Calculated properties

## ordered Cs0.25K0.25Rb0.5LiTe (space group #107), -0.75% biaxial strain in the (001) plane
DFT-HSE06 results
calculated E_gap: 3.08 eV

## GeB2ZrS3O3 (space group P1)
DFT-PBEsol results
calculated E_gap: 2.10 eV

## InGa3NSb3 (space group #156)
DFT-PBEsol results
calculated E_gap: 0.00 eV

## Ba3SnN (space group Pm-3m)
HISS results
calculated E_gap: 0.00 eV

## indium tantalate (InTaO4) (space group #12)
DSH results
calculated E_gap: 6.54 eV

## cinnabar (mercury sulfide) (space group #154)
PBEsol+D3 results
calculated E_gap: 0.53 eV
experimental value: band gap 2.0 eV (α (cinnabar, hexagonal))

## CaMgC3 (space group #31)
DFT-PBEsol results
calculated E_gap: 1.22 eV

## calcium pyrotantalate (Ca2Ta2O7) (space group #227), -4.5% uniaxial strain along [111], other dimensions held
B3LYP+SOC results
calculated E_gap: 3.97 eV